r2SCAN+rVV10 gives the (0001) facet of zinc sulfide ZnS2 (P6_3/mmc) a surface energy per unit area of 0.20 J/m².
r²SCAN predicts that the (10-13) facet of lithium strontium indium germanide Li4SrIn4Ge4 (P-3m1) has a surface energy per unit area of 0.55 J/m².
r²SCAN predicts that the (11-22) facet of chromium niobium nitride CrNb2N3 (P-62m) has a surface energy per unit area of 2.47 J/m².
r2SCAN+U gives the (100) surface of BaTmCuFeO5 (P4mm) a surface energy per unit area of 1.34 J/m².
r²SCAN gives the (100) surface of SrSi2 (Pnma) a surface energy per unit area of 0.61 J/m².
r²SCAN gives the (321) surface of c-Zr3N4 (I-43d) a surface energy per unit area of 1.98 J/m².
r²SCAN predicts that the (310) facet of tungsten silicide W4Si (I4/m) has a surface energy per unit area of 3.00 J/m².
r²SCAN predicts that Mg2K2TeO6 (001) (C2/m) has a surface energy per unit area of 0.51 J/m².
r²SCAN predicts that the (010) surface of CsK2LiGe2Si2 (Pnma) (remark: perhaps lowered by a distortion) has a surface energy per unit area of 0.32 J/m².
r²SCAN gives Be4BO4N (150) (Cmc2_1) a surface energy per unit area of 1.60 J/m².
r2SCAN+rVV10 predicts that the (010) surface of AgFe2SnC2O4F12 (C2/m) has a surface energy per unit area of 0.44 J/m².
r²SCAN predicts that the (10-11) facet of iridium boride Ir3B (R-3c) has a surface energy per unit area of 2.17 J/m².